DFT results

[r²SCAN] Hf3ZrSi4S4 (I4mm) (remark: doubtful: it includes the strain energy of another functional's geometry): energy of mixing ΔE_mix (reference states: ZrSiS and HfSiS, both in space group P4/nmm) = 0.467 meV per atom